First-principles data

Within PBEsol, intermetallic Ir3Zn2 (R-3m, No. 166) is found to have a mean density of states in a window of roughly ±0.4 eV centred on E_F of 0.692 states/eV per atom.